Computed values

LAK ΔSCF on r2SCAN geometries predicts that an O atom (neighbours In at 2.06 Å (which has 4 O), Zn at 2.16 Å (5 O), In at 2.21 Å (6 O), In at 2.24 Å (6 O)) in non-crystalline InGaZnO4 (undefected host, quenched structure no. 8) (remark: not checked against measurements; a learned potential made the glass) has a core-electron binding energy shift ΔCEBE of O 1s from the O mean in the defect-free film of -0.50 eV.